At the r²SCAN+rVV10 level, the TiN(110)/wz-AlN(0001)/TiN(110) stack in short circuit (8 cation planes thick, rock-salt TiN strained to fit the film, abrupt single-domain model, at the interface that the polarization points toward) (remark: not checked against measurements; the electrode is strained by up to 6.0%) shows an areal density of contacts between aluminum in the film and nitrogen in the electrode of 7.2 per nm², a minimum Al(film)–N(electrode) interatomic distance d_min of 1.96 Å, an average length of interfacial contacts between Al atoms of the film and N atoms of the electrode of 2.01 Å, an areal density of contacts between aluminum in the film and titanium in the electrode of 20.4 per nm², a minimum Al(film)–Ti(electrode) interatomic distance d_min of 2.51 Å and an average length of interfacial contacts between Al atoms of the film and Ti atoms of the electrode of 2.90 Å. At the r²SCAN+rVV10 level, a short-circuited MoN(0001)/AlN(0001)/MoN(0001) capacitor with a wurtzite film and N-terminated electrodes (8 cation planes thick, NiAs-type MoN strained to fit the film, abrupt single-domain model, at the interface that the polarization points toward) (remark: not checked against measurements; an electrode reconstructed) shows an areal density of contacts between aluminum in the film and nitrogen in the electrode of 12.0 per nm², a minimum Al(film)–N(electrode) interatomic distance d_min of 1.89 Å, an average length of interfacial contacts between Al atoms of the film and N atoms of the electrode of 1.97 Å, an areal density of contacts between aluminum in the film and molybdenum in the electrode of 8.6 per nm², a minimum Al(film)–Mo(electrode) interatomic distance d_min of 3.18 Å and an average length of interfacial contacts between Al atoms of the film and Mo atoms of the electrode of 3.24 Å.